{"formula": "In2MoO6", "sg": "P321", "xc": "TASK", "computed excess of the least direct gap over the band gap in TASK [eV]": 0.00}
{"formula": "MgSSe2Zn2", "sg": "P3m1", "xc": "TASK", "computed excess of the least direct gap over the band gap in TASK [eV]": 0.00}
{"formula": "AlO6SbSn", "sg": "P312", "xc": "TASK", "computed excess of the least direct gap over the band gap in TASK [eV]": 0.03}
{"formula": "GeHfS4Sn", "sg": "Pnma", "xc": "TASK", "computed excess of the least direct gap over the band gap in TASK [eV]": 0.03}
{"formula": "ordered CuIn0.5Ga0.5S2", "sg": "I-42m", "xc": "TASK", "computed excess of the least direct gap over the band gap in TASK [eV]": 0.00}
{"formula": "In2MgP4Si", "sg": "I-42m", "xc": "TASK", "computed excess of the least direct gap over the band gap in TASK [eV]": 0.09}
{"formula": "O5SbTa", "sg": "P-1", "xc": "TASK", "computed excess of the least direct gap over the band gap in TASK [eV]": 0.17}
{"formula": "In3O6Ta", "sg": "P312", "xc": "TASK", "computed excess of the least direct gap over the band gap in TASK [eV]": 0.00}